cubic TiMoCrMn (F$\bar{4}$3m, cubic) was studied in r²SCAN, where its shear modulus equals 65.5 GPa, its Young's modulus equals 177 GPa and its universal anisotropy index equals 1.3.
The 197Au Mössbauer resonance in trigonal SrAu$_{2}$Te$_{2}$ (P$\bar{3}$m1, trigonal) was studied in r2SCAN+rVV10, where its quadrupole splitting (Au) equals 3.51 mm/s, its field gradient Vzz (Au) equals 33.1 ×10²¹ V/m² and its field gradient's asymmetry (Au) equals 0.00.
Sn on Bi's site in Bi4Ta2O11 (P-1) (site 2i at 0.07 0.05 0.32, in the growth that favours it most) was studied in r2SCAN with HSE06 band edges, where its formation energy with Fermi level at valence band top (charge +1) equals -0.13 eV.
Within r2SCAN+rVV10 with HSE06 band edges, Fm-3m PbF2(110) on Fm-3m PbSe(110) (remark: this method missed its lab check) is found to have a conduction offset (film less substrate) of 2.24 eV.
P-4m2 AlInAs2(001) [zincblende (100)] on Fm-3m PbS(100) was studied in r2SCAN+rVV10 with HSE06 band edges (remark: this method missed its lab check), where its valence offset (film less substrate) equals -0.12 eV and its conduction offset (film less substrate) equals 0.98 eV.
Within r²SCAN, NbIr4Zn3 (P4/mmm) is found to have a quadrupole coupling size (Ir) of 73.9 MHz and a highest NQR line (Ir) of 37.5 MHz.
Within r²SCAN, CaAu(SeO3)2 (C2/c) is found to have a field gradient Vzz (Au) of 20.0 ×10²¹ V/m² and a field gradient's asymmetry (Au) of 0.51.
triclinic Cs$_{2}$RbCu$_{2}$Br$_{6}$ (P$\bar{1}$, triclinic) was studied in r2SCAN+U+rVV10, where its electrons per atom (filled shells, Br 4p) equals 5.6 and its band centre from the valence band top (filled shells, Br 4p) equals -1.93 eV.
Fe$_{83}$P$_{12}$Co$_{5}$ glass was studied in r²SCAN (remark: a learned potential made the glass), where its Young's modulus equals 120.431 GPa.
MgBeTe2 (Pmn21) was studied in r2SCAN+rVV10, where its rms displacement at 298 K (Mg, a) equals 0.131 Å, its rms displacement at 298 K (Mg, b) equals 0.120 Å, its rms displacement at 298 K (Mg, c) equals 0.127 Å, its rms displacement at 298 K (Be, a) equals 0.117 Å, its rms displacement at 298 K (Be, b) equals 0.114 Å and its rms displacement at 298 K (Be, c) equals 0.114 Å.
Within r²SCAN, monoclinic AgScP$_{2}$O$_{7}$ (C2, monoclinic) (absolute temperature 300 K) is found to have a lattice thermal conductivity of 2.4 W/(m K), an isotopically pure lattice thermal conductivity of 2.4 W/(m K) and a heat capacity weighted anharmonic linewidth percent of frequency of 3.9.
Within r²SCAN, tetragonal CaCo$_{2}$GeP (I4mm, tetragonal) (remark: With all its spins parallel, the crystal lies 2.9 meV per spin above this order in r2SCAN, which is far less than in the model. So its spins don't follow the model, and none of these values can be relied on) is found to have a Neel temperature of 87 K, a mean field temperature of 132 K, a Curie Weiss temperature of -23 K, a magnon bandwidth of 217 meV and a fastest magnon speed of 85 km/s.